Q: What does r²SCANh, of the electrons alone, at long wavelengths give for Li7Nb7WO24 (R3)?
A: The optical index n is 1.985 and the refractive index anisotropy (Δn) is 0.380.

Q: What does vdW-DF-cx give for hexagonal In2MoS2 (P63/mmc)?
A: The ΔE_f is -0.5 eV per atom.

Task: estimate the DFT-r2SCAN result for In2SbTe (R-3m).
Answer: elastic shear modulus 27 GPa and elastic modulus 70 GPa

When ZnF2 (P42/mnm) is measured, the band gap is 7.0 eV.
Q: What does HSE06+D3 give for trigonal zinc difluoride (ZnF2) (P-3m1)?
A: The calculated band gap is 6.5 eV.

Q: What does DFT-r2SCAN give for tetragonal Cs3RbPb2Si2 (P-42c) (temperature: 300)?
A: The max. principal κ_L (300 K, BTE, r2SCAN) is 0.15 W/mK, the isotopically pure average lattice thermal conductivity at 300 K (r2SCAN, BTE) is 0.14 W/mK, the 4ph scattering rate Γ_4ph normalised by the total rate for heat-carrying modes at 300 K (BTE with r2SCAN force constants) is 19.7 %, the cutoff MFP giving half of the total lattice thermal conductivity at 300 K by the BTE with the r2SCAN meta-GGA is 7.9 nm, the κ_L along a at 300 K (BTE, r2SCAN) is 0.15 W/mK and the lattice thermal cond. κ_latt ∥ b (T = 300 K, r2SCAN, Boltzmann eq.) is 0.15 W/mK.

Q: What does r²SCAN+rVV10 give for LiSrB2 (P4/mmm)?
A: The ΔE_f is -0.2 eV per atom.

Q: What does DFT-r2SCAN give for rhombohedral ZrNb7(01-12) (R-3m) (another cut)?
A: The electron work function is 4.5 eV.

Task: estimate the DFT-HSE06 result for ZnInAl3As4Se (Cm).
Answer: magnetization M 0.0 μB/atom

Q: What does G0W0@r²SCAN, with spin-orbit coupling where it matters, at 300 K give for rhombohedral BiMgCdAlTe2 (R3m)?
A: The DOS mass of holes m_dh from G0W0 quasiparticle bands is 0.47 m_0.

Q: What does DFT-r2SCAN give for monoclinic Pb2DyTaO6 (P21/c)?
A: The elastic shear modulus is 54 GPa and the elastic modulus is 138 GPa.

Task: estimate the HSE06 with spin-orbit coupling, on the junction's k-mesh result for chalcopyrite BeSnAs2 (I-42d).
Answer: calculated junction material's electronic gap including spin–orbit effects 1.22 eV

Q: What does DFT-r2SCAN give for monoclinic Mg8Ti4O7N5 (C2/m)?
A: The cell volume per atom is 9 A^3/atom.

Q: What does r²SCAN+U give for monoclinic Cu2TaNbO6 (C2/m)?
A: The magnetization M is 0.0 μB/atom.

Task: estimate the r²SCAN+rVV10 result for trigonal Sr9Y2O12 (P-3m1).
Answer: calculated band gap 3.8 eV

Q: What does DFT-r2SCAN give for hexagonal HfTi2 (P6/mmm)?
A: The ΔE_f is 0.0 eV per atom.

Task: estimate the DFT-HSE06 result for ilmenite-type LN.
Answer: magnetization M 0.0 μB/atom

Q: What does DFT-r2SCAN give for tetragonal Zn2SnSiSb4(102) (I-4)?
A: The surface energy σ is 0.6 J m⁻².

Q: What does r²SCAN, at 300 K with vibrations give for monoclinic lithium azide (LiN3) (C2/m)?
A: The V(300 K) from r2SCAN with phonon contributions is 11.27 A^3/atom.

Task: estimate the r²SCAN+U result for triclinic Ag3Cu8AuO6 (P-1).
Answer: magnetization M 0.0 μB/atom

Q: What does DD-r²SCANH with spin-orbit coupling give for triclinic Rb3K3BaHfNb6O21 (P1)?
A: The smallest vertical gap relative to the band gap E_g, both from DD-r2SCANH is 0.16 eV.

Task: estimate the r²SCAN+U result for rhombohedral CaCo3Ti4O12 (R3).
Answer: elastic shear modulus 107 GPa and elastic modulus 275 GPa

Q: What does Boltzmann equation in r²SCAN give for monoclinic MnIr2Se4 (C2/m)?
A: The ratio of coherence conductivity κ_c to total lattice thermal conductivity κ_L at 300 K (BTE with the r2SCAN functional) is 2.22 % and the mean relative spectral width of the phonon modes at 300 K from Boltzmann transport theory at the r²SCAN level is 1.54 %.

Q: What does r²SCAN+rVV10 give for LiGa6Si (R-3m)?
A: The density is 4.77 g/cc, the energy above the lowest-energy combination of other phases is 30 meV atom⁻¹ and the crystal binding energy relative to isolated atoms is 3.17 eV per atom.

Task: estimate the r²SCAN+rVV10 result for trigonal Ba2Pb(TeO3)3 (P3).
Answer: calculated band gap 2.4 eV